Calculated properties

* reaction Ni(Me-amd)2* → Ni(Me-amd)* + Me-amd* on Al/Ni-terminated NiAl(110) precovered with 5.5 C2H5 per nm², 1.64 nm² cell, Me-amd: N,N'-dimethylacetamidinate: rev-vdW-DF2 (remark: this method missed its lab check on clean surfaces' barriers; the layer rearranges into a lower form than its reference; the barrier may be far too high, as the path may not begin at the reactant's lowest pose; counts from the reactant's rearranged layer; the top may be too high, as its layer is in a higher form than the reactant's; the search may have missed a lower arrangement of the layer; the barrier may be far too high, as the top wasn't joined to the reactant; getting through the layer probably has a higher barrier; no saddle, as the path falls straight to the products) energy of the proposed path's top above the adsorbed reactant 1.00 eV
* BI3(ads) → BI2(ads) + I(ads) on the Mo(110) surface: r²SCAN+rVV10//rev-vdW-DF2 (remark: the same calculation in rev-vdW-DF2 missed its lab check; no saddle, as the path falls straight to the products; a reactant or product has no intact minimum; further bonds break past the saddle; the top lies below the separated reactants or products) energy of the proposed path's top above the adsorbed reactant -0.01 eV, energy of the proposed path's top relative to the gas-phase reactant -1.71 eV
* surface reaction Rh(CH2CHCH2)(CO)2(ads) → Rh(CH2CHCH2)(CO)(ads) + CO(ads) on CH2CHCH2-covered Rh(111) (2.0 CH2CHCH2 per nm²), slab area 1.01 × 10⁻¹⁴ cm² per cell: optB88-vdW//rev-vdW-DF2 (remark: the same calculation in rev-vdW-DF2 missed its lab check on clean surfaces' barriers; no saddle, as the path falls straight to the products; the top lies below the separated reactants or products) energy of the proposed path's top above the adsorbed reactant -0.05 eV, energy of the proposed path's top relative to the gas-phase reactant -3.29 eV
* the reaction Ir(cod)* → Ir* + cod* on Ir(100), cod: 1,5-cyclooctadiene: optB88-vdW//rev-vdW-DF2 (remark: the same calculation in rev-vdW-DF2 missed its lab check; a much lower path may exist; no saddle was found on the path) energy of the proposed path's top above the adsorbed reactant 1.33 eV